a-InGaZnO4 (cooling rate 270 K/ps), O atom (bonded to 2 Ga and 1 Zn; to 1 In, 1 Ga and 1 Zn without the defect; 3.95 Å from the defect) at an O vacancy holding one H (charge -1; as H on metal; the missing O was bonded to 1 In, 1 Ga and 2 Zn; nearest metals Zn at 1.8 Å, In at 2.0 Å, Ga at 2.2 Å, Zn at 2.3 Å and In at 3.4 Å); LAK on r2SCAN geometries (remark: such values missed their lab check; a learned potential made the glass; it may ionize in a larger cell; metals trap two of the electrons, and in HSE06 such forms are almost never as stable as charge +1; includes a lasting rearrangement of the glass); ¹⁷O quadrupole coupling C_Q (eQV_zz/h) 4.84 MHz